## CdHg2ZnS2Se2 (space group Pmm2)
Stillinger-Weber (force field) results
energy of mixing from Cd3ZnS2Se2 and Hg3ZnS2Se2 in the Pmm2 structure: -0.721 meV/atom

## Cd2HgZnS2Se2 (space group Aem2)
PBE0 results
remark: doubtful: it includes the strain energy of another functional's geometry
energy of mixing from Cd3ZnS2Se2 and Hg3ZnS2Se2 in the Pmm2 structure: -2.962 meV/atom